trigonal Ga6 S1 Se5 in #156 / PET-OMAD-S+D3(BJ) (machine-learned potential) / shear modulus (Hill average): 23.67 GPa / Young's modulus (Hill average): 59.17 GPa / elastic constant C11: 101.2 GPa / elastic constant C12: 30.14 GPa / elastic constant C13: 15.09 GPa / elastic constant C33: 53.84 GPa
cubic Co1 Cu3 Nb4 Ti4 W4 in #215 / HSE06 / formation energy: 0.06 eV/atom
tetragonal calcium gallium sulfide CaGa2S4 in #87 / r²SCAN / electron effective mass: 0.62 m_e
A15 Nb3Ge, -0.5% equibiaxial strain in (111) / HSE06 (remark: doubtful: the cells may differ in a second way, such as a distortion that only some of them made, so their differences needn't come from the stated change) / density of states within about 0.2 eV of the Fermi level: 0.965 states/eV per atom
trigonal Co-Pt-Cu compound Co3Pt4Cu5 in #156, lattice fixed to that of Co3Ag4Cu5 / TM / magnetic moment: 0.49 μB/atom
tetragonal rhodium cobalt arsenide Rh2CoAs in #139 / r²SCAN / volume: 13.3 Å³/atom
C3H3BrN2O3 in P21/m / HSE12+SOC / calculated smallest direct gap: 4.548 eV / hole mass (harmonic mean over directions): 2.541 m_e
monoclinic Ge3 La4 Se3 Y2 in #12 / PET-OMAD-S (machine-learned potential) / volume: 27.4 Å³/atom
orthorhombic Cd1 O4 Te1 in #31 / LDA / calculated smallest direct gap: 1.050 eV
SiBi4Te7 in P-3m1 / GFN1-xTB (tight binding) / elastic constant C11: 54.01 GPa / elastic constant C12: 76.54 GPa / elastic constant C13: 60.04 GPa / elastic constant C33: 88.85 GPa / elastic constant C44: 30.12 GPa
orthorhombic Ag2 Hg1 Se4 Si1 in #31 / r2SCANh / onset of strong absorption (10 per μm): 2.479 eV / reflectance at 589 nm: 25.35 % / refractive index at 589 nm: 2.994 / extinction coefficient at 589 nm: 0.299 / refractive index at 193 nm: 2.210 / extinction coefficient at 193 nm: 1.570
orthorhombic Mg1 Pb2 Se1 Te2 in #71 / SevenNet-0 (machine-learned potential) / formation energy: -0.61 eV/atom
trigonal Fe-Co compound Fe2Co in #164, +2.4% (0001) biaxial strain, out-of-plane dimension fixed / WC / orbital moment of the most magnetic element: 0.071 μB
rhombohedral copper manganese niobium oxide CuMn2NbO6 in #146 / HSE06 / formation energy: -1.88 eV/atom
BaNiS2O8 in R-3 / PBE0 / largest spin moment on one atom: 1.782 μB / median energy of the optical transitions: 16.56 eV
tetragonal H2 O2 Te1 in #123 / rev-vdW-DF2 / reflectance at 589 nm: 1.006 % / refractive index at 589 nm: 1.141 / extinction coefficient at 589 nm: 0.162 / refractive index at 193 nm: 1.190 / extinction coefficient at 193 nm: 0.492
tetragonal Co-Pt-Cu compound Co3Pt4Cu in #123 / HSE06 / magnetic moment: 1.01 μB/atom
tetragonal hafnium cobalt nickel silicide Hf2Co3NiSi4 in #115 / PBEsol+SOC / magnetic moment: 0.05 μB/atom
monoclinic C2H6Mg in #14 / PET-OMat-S (machine-learned potential) (remark: doubtful: it includes the strain energy of another functional's geometry) / formation energy: -0.13 eV/atom
InNbO4 in P2/c / HSE06 / calculated band gap: 4.81 eV
hexagonal manganese lead germanide Mn3PbGe2 in #191 / PBEsol / density of states within about 0.2 eV of the Fermi level: 0.483 states/eV per atom / spin polarisation near the Fermi level: -24.95 % / largest spin moment on one atom: 2.019 μB / magnetocrystalline anisotropy per volume (positive for an easy axis): -0.907 MJ/m³ / orbital moment of the most magnetic element: 0.020 μB / shear modulus (Hill average): 82.66 GPa
W6Mo3Cr3C7N5 in P1, -0.5% biaxial strain in the (001) plane / r²SCAN / density of states within about 0.4 eV of the Fermi level: 0.316 states/eV per atom / energy relative to the unstrained cell: 1.173 meV/atom / mean in-plane stress, positive in tension: -3.905 GPa
monoclinic Fe-Co-Pd compound Fe10CoPd in #12, uniaxial strain ∥ [010]: +1% / EAM (force field) / energy relative to the unstrained cell: 0.402 meV/atom / uniaxial stress, positive in tension: 1.098 GPa
tetragonal gallium aluminum arsenide GaAl4As5 in #119 / r²SCAN / hole mass (harmonic mean over directions): 0.241 m_e / shear modulus (Hill average): 45.36 GPa / Young's modulus (Hill average): 113.4 GPa / Poisson's ratio (Hill average): 0.250 / Vickers hardness (empirical estimate): 6.849 GPa